{"compound": "ScAlN2", "space_group": "P4/mmm", "system": "+1.5% biaxial strain in the (100) plane", "method": "r²SCAN", "calculated band gap [eV]": 1.11}
{"compound": "ZrSeTe", "space_group": "No. 187", "system": "+2% uniaxial strain along [11-20], other dimensions held", "method": "LDA", "remark": "doubtful", "average DOS within approximately ±0.2 eV of the Fermi level [states/eV per atom]": 0.387}